bixbyite In2O3 (space group Ia-3, cubic), Co_In defect, charge +1, spin 1/2, on the In site with 6 O at a mean 2.18 Å, about S6 symmetry, nucleus: Co with 6 O at 1.94 Å, part of the defect and with the most spin
functional: HSE
remark: transition-metal guests' couplings missed their lab check; the orbital term is left out, and may be large
isotropic ⁵⁹Co hyperfine coupling a: -82.7 MHz
axial ⁵⁹Co hyperfine coupling b (A∥ = a + 2b): 125 MHz